PbMnO3 (lead manganite) (space group P63/mmc, hexagonal); DFT (LDA); volume per atom 11.7 A^3/atom
β-Si3N4 (space group P63/m), -1.2% biaxial strain in the (0001) plane; r2SCAN+rVV10; theoretical electronic band gap 4.71 eV; vs measured: unstrained Si3N4 (amorphous): band gap = 5.0 eV (stoichiometric)
Mn2Co4TlGa (space group R-3m, rhombohedral); DFT (r2SCAN); average DOS within approximately ±0.2 eV of the Fermi level 0.896 states/eV per atom; spin polarization near the Fermi level -44.51 %; max. atomic spin moment ms 3.247 μ_B
Co2PtPd3Ni6 (space group Pmm2, orthorhombic); EAM (force field); lowest optical phonon frequency at Γ (imaginary shown as negative) 75.55 1/cm
CdIn4As4S (space group R3m, rhombohedral); r2SCAN+D3(BJ) (remark: doubtful: the gap is so narrow that the bands may be crossed or inverted); theoretical electronic band gap 0.14 eV
SnPdSe4 (space group P2/m); rev-vdW-DF2; volume per atom 22.5 A^3/atom
Ba2BiTaO6 (space group Pmm2, orthorhombic); DFT (PBEsol) (remark: without LO-TO splitting); highest optical phonon frequency at Γ 775 1/cm
Sr2TiTaO6 (space group P4/mmm, tetragonal); vdW-DF-C09; average DOS within approximately ±0.2 eV of the Fermi level 0.197 states/eV per atom